DFT results

| crystal | symmetry | case | method | remark | result |
|---|---|---|---|---|---|
| Zn2PN3 | Cmc21 | -1% biaxial strain in the (001) plane | r²SCAN | - | energy relative to the unstrained structure 2.769 meV/atom; mean biaxial stress (tension positive) -4.170 GPa |
| Al₃Ga₄N₃As₄ | Imm2 | - | SevenNet-0 (machine-learned potential) | - | Debye characteristic temperature from elastic data 312.1 K |
| CoNiIr intermetallic | P3m1 | - | SevenNet-0 (machine-learned potential) | - | average volume per atom 12.4 Å³/atom |
| SiSe₂ | P3̄m1 | +1.5% biaxial strain in the (0001) plane | LDA (VWN) | - | hole effective mass (harmonic mean over directions) 0.379 mₑ |
| In3Al2P2Sb3 | R3m | -1.2% uniaxial strain along [1-100] | SOGGA | - | energy relative to the unstrained structure 0.717 meV/atom; uniaxial tensile stress (negative in compression) -0.762 GPa |
| Ti₄RuFe₃ intermetallic | I4/mmm | I4/mmm order with 50% unlike pairs | GGA-PBEsol | - | heat of formation -0.53 eV/atom |
| GdSc₂ZnN (gadolinium scandium zinc nitride) | P4/mmm | - | MACE-MPA-0 (machine-learned potential) | - | lowest zone-center optical phonon frequency (negative if imaginary) 89.20 cm-1 |
| Al₂CoIr₂FeTi₂ | P4̄m2 | - | AM05 | - | calculated electronic band gap 0.00 eV |
| BaSrRhH5 | Imm2 | -1.2% uniaxial strain along [100] | MS2 | - | conduction-band effective mass 0.70 mₑ |
| Si7C3 | Cm | - | PET-OMAD-S (machine-learned potential) | - | lowest zone-center optical phonon frequency (negative if imaginary) 118.3 cm-1 |
| Pb₃CdS₃Se | R3m | - | GGA-PBEsol | - | conduction-band effective mass 0.23 mₑ |
| TaMo₂B₂ (tantalum molybdenum boride) | P4/mbm | - | r²SCAN | - | electronic DOS in a window of about ±0.2 eV centered on the Fermi energy 0.448 states/eV per atom |
| CrFe₆Ge₆ (chromium iron germanide) | P6/mmm | - | PET-OMat-S (machine-learned potential) | - | elastic stiffness coefficient c44 72.18 GPa; Poisson's ratio νH in the Hill approximation 0.249; longitudinal wave velocity of the polycrystalline aggregate 5.420 km/s; shear sound speed (polycrystalline) 3.132 km/s; Debye characteristic temperature from elastic data 435.9 K |
| Ga6AlNSb6 | Imm2 | - | r²SCAN | - | electronic DOS in a window of about ±0.4 eV centered on the Fermi energy 0.076 states/eV per atom |
| Sn2Cr3Se8 | C2/m | - | GGA-PBEsol | - | average volume per atom 22.8 Å³/atom |
| PbCu₃O₄ (lead copper oxide) | Pc | - | GGA-PBEsol | - | electronic DOS in a window of about ±0.4 eV centered on the Fermi energy 0.715 states/eV per atom; degree of spin polarisation around EF -13.20 %; max. atomic spin moment ms 0.292 Bohr magnetons |
| In₂B₂N₃As | P3m1 | - | SCAN | doubtful: it includes the strain energy of another functional's geometry | heat of formation 0.04 eV/atom |
| K₂CAs₂ | I4/mmm | - | rSCAN | - | calculated electronic band gap 1.48 eV |
| HgVF₆ (mercury vanadium fluoride) | R3̄ | - | GGA-PBEsol | - | average volume per atom 14.1 Å³/atom |
| HgLi₂SiSe₄ | Aem2 | - | PBEsol+D3(BJ) | doubtful: it includes the strain energy of another functional's geometry | heat of formation -0.71 eV/atom |
| CaMoO₄ (calcium molybdenum oxide) | I4₁/a | at 16 GPa | HSE | - | conduction-band effective mass 3.08 mₑ |
| BiO₂ (bismuth oxide) | P4₂/mnm | started as Imma | r²SCAN | - | density 8.656 g/cm³; ⟨dNN⟩ 2.224 angstrom; length of lattice vector a 5.111 angstrom; length of lattice vector c 3.539 angstrom; shortest Bi nearest-neighbor distance 2.224 angstrom |
| Nb₅CN₄ | R3̄m | at 6 GPa | r²SCAN | - | length of lattice vector a 3.114 angstrom; length of lattice vector c 38.13 angstrom; density 8.288 g/cm³; ⟨dNN⟩ 2.183 angstrom; minimum first-shell distance around N 2.179 angstrom; longest N–neighbour distance in the first coordination sphere 2.267 angstrom |
| C₁₆H₆S₆ | C2/c | at 0.5 GPa | HSE06+D3(BJ) | - | conduction-band effective mass 2.70 mₑ |